amorphous InGaZnO4 of low density (5.24 g/cm³), In atom (neighbours O at 2.01, 2.07, 2.10 and 2.11 Å; nearest metal Zn at 3.02 Å; 4.81 Å from the defect) at an O vacancy holding one H (charge 0; as H on metal; the missing O was bonded to 2 In and 2 Zn; nearest metals Zn at 1.8 Å, Zn at 2.0 Å, Ga at 3.3 Å, In at 3.3 Å and In at 3.4 Å); LAK on r2SCAN geometries (remark: not checked against measurements; a learned potential made the glass; it may ionize in a larger cell; the isotropic part lacks core polarization; this form is never the stable one in HSE06); ¹¹⁵In isotropic hyperfine coupling constant: 53.7 MHz; weakest principal hyperfine coupling to the indium-115 nucleus: 53.1 MHz; principal hyperfine parameter Aii of ¹¹⁵In (second largest in magnitude): 53.3 MHz; ¹¹⁵In A-tensor principal value (largest by absolute value): 54.8 MHz